Formula, Space group, Case, Method, Remark, Result
1T-TiSe2, -, "(0001) biaxial strain, ε = -1.5%", PBE+D3(BJ), -, density of states N(E) averaged over approximately EF ± 0.2 eV 0.326 states/eV per atom; ⟨vF⟩ 4.494 10⁵ m/s; strain energy per atom 4.266 meV atom⁻¹; ⟨σ∥⟩ (tension positive) -2.075 GPa
ZrTaGe2Si2, C2, -, SevenNet-0 (machine-learned potential), -, heat of formation -0.45 eV/atom
Fe3Si, Pm-3n, -, DFT-PBE, doubtful, density of states N(E) averaged over approximately EF ± 0.2 eV 0.785 states/eV per atom
Ta2NbRu3, P4/mmm, "+2.25% shear, axes [100] and [001]", DFT-PBEsol, -, average nearest-neighbor distance ⟨dNN⟩ 2.668 Å; shortest bond length from Ru to its first coordination sphere 2.622 Å; maximum distance from Ru to its first-shell neighbors 3.207 Å